Computed values

| crystal | space group | case | functional | remark | result | expt. |
|---|---|---|---|---|---|---|
| scandium silicide (Sc5Si3) | P63/mcm | Fe on the Si site, site fraction 1/12 | r²SCAN | - | cell parameter a 7.866 Å; unit cell dimension c 5.823 Å; mean dopant–neighbour distance over the 11 closest atoms 2.879 Å; ΔV_atom/V_atom -0.471 % | - |
| Eu2PI | R-3m | - | PBEsol | - | cell parameter a 4.269 Å; unit cell dimension c 22.25 Å; density 6.552 g/cm³; mean distance to the closest neighbouring atom 2.990 Å; minimum nearest-neighbour distance 2.883 Å | a = 4.445, c = 23.126 Å (anti-NaFeO2 type) |
| Pd-Ag-Zn compound Pd4AgZn5 | P4/mmm | Mg on the Ag site, site fraction 1/4 | PBEsol | - | cell parameter a 2.878 Å; unit cell dimension c 17.04 Å; mean dopant–neighbour distance over the 12 closest atoms 2.840 Å; ΔV_atom/V_atom 0.524 % | - |
| mercury zinc telluride (Hg3Zn4Te7) | Cm | Ga on the Zn site (site 3 of 4), x_Ga = 8.33% | r²SCAN | - | cell parameter a 19.61 Å; lattice parameter b 4.446 Å; unit cell dimension c 10.95 Å; mean dopant–neighbour distance over the 4 closest atoms 2.709 Å; ΔV_atom/V_atom 0.932 % | - |
| platinum cadmium phosphide (Pt5CdP) | P4/mmm | - | r²SCAN | - | cell parameter a 3.935 Å; unit cell dimension c 7.099 Å | - |
| magnesium lanthanum titanium oxide (MgLa2TiO6) | P21/c | Ce on the La site, site fraction 1/8 | PBEsol | - | cell parameter a 5.516 Å; lattice parameter b 5.580 Å; unit cell dimension c 9.555 Å; mean dopant–neighbour distance over the 8 closest atoms 2.528 Å; ΔV_atom/V_atom -0.196 % | - |
| Rh-Pt compound Rh5Pt2 | I4/mmm | - | r²SCAN | - | cell parameter a 2.710 Å; unit cell dimension c 27.02 Å | - |
| zinc iridium telluride (ZnIr2Te4) | I41/amd | - | r²SCAN | - | cell parameter a 7.954 Å; unit cell dimension c 11.25 Å | - |
| Ti-Cr-Ga compound Ti4CrGa3 | I4/mmm | vanadium on the Ti site, site fraction 1/16 | r²SCAN | - | cell parameter a 4.204 Å; unit cell dimension c 13.49 Å; mean dopant–neighbour distance over the 14 closest atoms 2.846 Å; ΔV_atom/V_atom -0.659 % | - |
| scandium osmium telluride (Sc6OsTe2) | P-62m | I on the Te site, site fraction 1/6 | r²SCAN | - | cell parameter a 7.734 Å; unit cell dimension c 3.874 Å; mean dopant–neighbour distance over the 9 closest atoms 3.094 Å; ΔV_atom/V_atom 0.333 % | - |
| LaCoGeN | P4/nmm | - | r²SCAN | - | cell parameter a 3.857 Å; unit cell dimension c 8.530 Å; density 7.446 g/cm³; mean distance to the closest neighbouring atom 2.147 Å; minimum nearest-neighbour distance 1.934 Å | - |
| Ir-Co compound IrCo11 | P-6m2 | Rh on the Co site (site 3 of 6), x_Rh = 9.09% | PBEsol | - | cell parameter a 2.538 Å; unit cell dimension c 24.05 Å; mean dopant–neighbour distance over the 12 closest atoms 2.557 Å; ΔV_atom/V_atom 3.048 % | - |
| Au-Cu-In compound AuCu4In | F-43m | Ge on the In site, site fraction 1/4 | r²SCAN | - | cell parameter a 6.937 Å; mean dopant–neighbour distance over the 16 closest atoms 2.898 Å; ΔV_atom/V_atom -1.050 % | - |
| NbW4Mo5 | P4/mmm | - | r²SCAN | - | cell parameter a 3.168 Å; unit cell dimension c 15.89 Å; density 13.62 g/cm³; mean distance to the closest neighbouring atom 2.737 Å; minimum nearest-neighbour distance 2.727 Å | - |
| cesium actinium telluride (CsAcTe2) | R-3m | Sb on the Te site, x_Sb = 7.14% | r²SCAN | - | cell parameter a 4.931 Å; unit cell dimension c 26.73 Å; ΔV_atom/V_atom 0.406 % | - |
| titanium cobalt germanide (TiCoGe) | Pnma | Ga on the Ge site, site fraction 1/8 | r²SCAN | - | cell parameter a 6.188 Å; lattice parameter b 3.799 Å; unit cell dimension c 6.945 Å; mean dopant–neighbour distance over the 9 closest atoms 2.537 Å; ΔV_atom/V_atom 0.232 % | - |
| calcium lanthanum gallium silicide (CaLaGaSi) | Amm2 | Ge on the Si site, site fraction 1/7 | r²SCAN | - | cell parameter a 4.102 Å; lattice parameter b 4.560 Å; unit cell dimension c 11.15 Å; mean dopant–neighbour distance over the 2 closest atoms 2.624 Å; ΔV_atom/V_atom 0.258 % | - |
| chalcopyrite AgAlS2 | I-42d | - | r²SCAN | - | cell parameter a 5.730 Å; unit cell dimension c 10.35 Å | a = 5.72, c = 10.13 Å (chalcopyrite) |
| copper bismuth telluride (Cu3BiTe4) | Fmm2 | - | PBEsol | doubtful: the k-mesh, or the interpolation on it, may be too coarse | cell parameter a 8.555 Å; lattice parameter b 8.609 Å | - |
| La5Si2Te | Fmmm | - | PBEsol | - | cell parameter a 11.27 Å; lattice parameter b 11.27 Å; unit cell dimension c 14.21 Å | - |
| GaAl2PAs2 | P3m1 | - | r²SCAN | - | cell parameter a 3.966 Å; unit cell dimension c 19.41 Å | - |
| lanthanum nickel ruthenium germanide (LaNiRuGe2) | F222 | - | r²SCAN | - | cell parameter a 5.797 Å; lattice parameter b 5.798 Å; unit cell dimension c 10.77 Å; density 8.148 g/cm³; mean distance to the closest neighbouring atom 2.577 Å; average distance from Ni to its 4 nearest neighbors 2.415 Å | - |
| Sc8C3NS3 | R-3m | Hf on the Sc site (6-fold site), site fraction 1/16 | r²SCAN | - | cell parameter a 6.797 Å; unit cell dimension c 17.55 Å; mean dopant–neighbour distance over the 6 closest atoms 2.438 Å; ΔV_atom/V_atom -0.128 % | - |
| cobalt zinc tin oxide (CoZnSnO4) | Imma | - | PBEsol | - | cell parameter a 5.844 Å; lattice parameter b 6.259 Å; unit cell dimension c 8.713 Å | - |
| Nb5SiAs2 | I4/mcm | - | r²SCAN | - | cell parameter a 10.08 Å; unit cell dimension c 5.124 Å; density 8.197 g/cm³; mean distance to the closest neighbouring atom 2.631 Å; minimum nearest-neighbour distance 2.562 Å | - |
| α-Na2UO4 | - | N on the O site (5-fold site), x_N = 12.5% | PBEsol | - | cell parameter a 5.721 Å; lattice parameter b 9.708 Å; unit cell dimension c 3.502 Å; mean nearest-neighbor distance dNN of the dopant site 1.851 Å; ΔV_atom/V_atom 0.339 % | - |
| beta-Ba2TiO4 | - | Lu on the Ti site, site fraction 1/4 | r²SCAN | - | cell parameter a 6.199 Å; lattice parameter b 7.762 Å; unit cell dimension c 12.02 Å; mean dopant–neighbour distance over the 4 closest atoms 2.061 Å; ΔV_atom/V_atom 3.204 % | - |
| WZ GaAs | - | Li on the Ga site, site fraction 1/18 | r²SCAN | - | cell parameter a 3.983 Å; unit cell dimension c 6.613 Å; mean dopant–neighbour distance over the 4 closest atoms 2.463 Å; ΔV_atom/V_atom -0.102 % | - |
| Sn6Ge3Si5 | Cm | Ga on the Sn site (site 3 of 6), site fraction 1/18 | r²SCAN | - | cell parameter a 7.272 Å; lattice parameter b 4.197 Å; unit cell dimension c 24.38 Å; mean dopant–neighbour distance over the 4 closest atoms 2.594 Å; ΔV_atom/V_atom -1.264 % | - |
| titanium platinum nickel germanide (Ti4Pt3NiGe4) | Amm2 | As on the Ge site (next to 4 Pt), site fraction 1/8 | r²SCAN | - | cell parameter a 4.143 Å; lattice parameter b 8.302 Å; unit cell dimension c 11.80 Å; mean dopant–neighbour distance over the 4 closest atoms 2.556 Å; ΔV_atom/V_atom 0.178 % | - |
| chalcopyrite CuAlS2 | I-42d | Se substituting for Al, 1 in 8 | r²SCAN | - | cell parameter a 5.316 Å; unit cell dimension c 10.60 Å; mean dopant–neighbour distance over the 4 closest atoms 2.584 Å; ΔV_atom/V_atom 2.241 % | - |
| FrLiPo | P4/nmm | - | HSE06 | - | cell parameter a 5.214 Å; unit cell dimension c 8.623 Å | - |